Within r²SCAN, cubic Laves phase Ru2Th(100) (remark: perhaps lowered by a distortion) is found to have a surface energy of 1.68 J/m².